compound	case	theory	remark	result
amorphous SiO2 surface with 2.1 trimethylsiloxy and 2.1 OH groups per nm²	band of the symmetric Si-O stretch of OH bonded to Si (mixed with the bend of OH bonded to Si; one mode per cell), 1.5 nm² cell	rev-vdW-DF2	one small patch, and a learned potential made the glass	mean length of the bonds involved in the stretch 1.628 Å
H-passivated Si(100)-2×1 surface made up of H–Si–Si–H dimers	band of the symmetric C-H stretch of CH2 bonded to C and N (3 modes per cell) at the reacting site after the step Si-H* + Hf(NEt2)4 → Si-Hf(NEt2)3* + HNEt2, 1.2 nm² cell	rev-vdW-DF2	the product may have lower forms	mean length of the bonds involved in the stretch 1.113 Å
hydroxylated (001) surface of monoclinic HfO2 with 7.6 bridging OH groups per nm²	band of the O-H stretch of OH bonded to two Hf (one mode per cell) at the reacting site before the step O-H* + O-HfCl3* → (O)2HfCl2* + HCl (earlier: HfCl4 binds at O-H and loses Cl as HCl; one surface proton had also moved), 1.1 nm² cell	rev-vdW-DF2	-	mean length of the bonds involved in the stretch 0.971 Å
pristine α-Al2O3(0001)	band of the antisymmetric Al-O stretch of O bonded to three Al and Mo (mixed with the Al-F stretch of F bonded to Al and Mo; the lower in wavenumber of 2 such; one mode per cell) at the reacting site after the step MoF6 → MoF5* + F*, 1.4 nm² cell	r2SCAN+rVV10	the product may have lower forms	mean length of the bonds involved in the stretch 1.857 Å; longitudinal Cartesian force constant between the bonded atoms 7.6 eV/Å²
clean (0001) surface of ruthenium	band of the Si-C stretch of CH3 bonded to Si (one mode per cell) at the reacting site before the step Cl* + SiMe3* → SiMe3Cl (earlier: SiMe3Cl dissociates at its bond to Cl), 1.0 nm² cell	r2SCAN+rVV10	-	mean length of the bonds involved in the stretch 1.889 Å; longitudinal Cartesian force constant between the bonded atoms 12.3 eV/Å²; contribution of the assigned motion to the band 75 %
amorphous InGaZnO4 with 6.9 OH/nm²	band of the Zr-O stretch of OH bonded to In and Zr (one mode per cell) at the reacting site before the step O-ZrCl3* + H2O → O-ZrCl2(OH)* + HCl (earlier: ZrCl4 binds at O-H and loses Cl as HCl), 1.2 nm² cell	r2SCAN+rVV10	one small patch, and a learned potential made the glass; other bonds also changed, which the equation doesn't show	mean length of the bonds involved in the stretch 2.013 Å; longitudinal Cartesian force constant between the bonded atoms 12.1 eV/Å²
amorphous Si3N4 with 4.3 NH2/nm² and 4.3 NH/nm²	band of the Si-N stretch of NH2 bonded to Si (mixed with the motion of the slab's own bonds; the higher in wavenumber of 2 such; 2 modes per cell) at the reacting site after the step N-H* + SiMe3(NMe2) → N-SiMe3* + HNMe2, 1.2 nm² cell	PBEsol	one small patch, and a learned potential made the glass; the product may have lower forms	mean length of the bonds involved in the stretch 1.730 Å
clean 2×1-reconstructed Ge(001) surface	band of the symmetric Si-Cl stretch of Cl bonded to Si (one mode per cell) at the reacting site after the step SiH2Cl2(g) → SiHCl2* + H* (at the two atoms of one dimer (bare Ge and bare Ge)), 2.6 nm² cell	r2SCAN+rVV10	the product may have lower forms	mean length of the bonds involved in the stretch 2.055 Å; longitudinal Cartesian force constant between the bonded atoms 14.5 eV/Å²
clean (110) surface of tungsten	band of the W-O stretch of O bonded to Mo and three W (mixed with the Mo-O stretch of O bonded to Mo and three W; the 2nd highest in wavenumber of 3 such; 2 modes per cell) at the reacting site after the step MoO2Cl* → MoO2* + Cl* (earlier: MoO2Cl2 dissociates at its bond to Cl), 1.1 nm² cell	PBEsol	other bonds also changed, which the equation doesn't show; the product may have lower forms	mean length of the bonds involved in the stretch 2.138 Å
hydroxylated hexagonal La2O3(0001), with 10.0 OH per nm²	band of the O-H stretch of OH bonded to three La (the higher in wavenumber of 2 such; 3 modes per cell) at the reacting site before the step O-H* + MoO2Cl2 → O-MoO2Cl* + HCl, 1.2 nm² cell	PBEsol	one of several forms of this termination	mean length of the bonds involved in the stretch 0.971 Å
clean (110) surface of molybdenum	band of the symmetric Mo-C stretch of C bonded to three Mo and O (one mode per cell) at the reacting site after the step Ru(dmbd)(CO)3 → Ru(dmbd)(CO)2* + CO* (dmbd = 2,3-dimethylbutadiene), 1.1 nm² cell	r2SCAN+rVV10	the product may have lower forms	mean length of the bonds involved in the stretch 2.104 Å; longitudinal Cartesian force constant between the bonded atoms 9.7 eV/Å²; contribution of the assigned motion to the band 67 %
clean (111) surface of iridium	band of the Ir-H stretch of IrH bonded to 9 Ir (2 modes per cell) at the reacting site after the step H2 → H* + H* (H2 dissociates at a bond to H), 1.0 nm² cell	PBEsol	the product may have lower forms	mean length of the bonds involved in the stretch 1.599 Å